Computed values

Compound & Space group & Method & V/N [Å3/atom] \\
\hline
NaCa$_3$Dy$_2$Ru$_6$Si$_6$ & P4mm, No. 99 & r²SCAN & 20.5 \\